DFT results

near-interface regular Si-Si bond in SiO2 on Si(001), depth 1.6 Å in Si (interface 2), 1 O + 3 Si coordination / HSE06 (remark: one site in one model) / shortest distance across the site, Si-Si (charge state 0) 2.31 Å